First-principles data

[r2SCAN meta-GGA] LiLa2AuO2Te2 (space group P-4m2): theoretical bandgap = 1.54 eV
[DFT (PBEsol)] TaNb3Ni8 (space group P3m1), +1% equibiaxial strain in (10-10), other strain components zero: theoretical bandgap = 0.00 eV
[BEEF-vdW] Rh5Co (space group P-3m1): theoretical bandgap = 0.00 eV
[HSE06 hybrid DFT] WTa5Ti2 (space group P-4m2): theoretical bandgap = 0.00 eV
[HSE06 hybrid DFT] InAl5As3Bi3 (space group P3m1), using the InAl5As3Sb3 cell parameters: theoretical bandgap = 0.39 eV
[PBE0] In2VF6 (space group C2/m), ferromagnetic (010) sheets with alternating magnetization: theoretical bandgap = 1.20 eV
[LDA (VWN)] Nb5Ir (space group Cmmm), external pressure of 12 GPa: theoretical bandgap = 0.00 eV
[r2SCAN meta-GGA] SrCu4Sn2 (space group I4/mcm), +2.4% equibiaxial strain in (001), other strain components zero: theoretical bandgap = 0.00 eV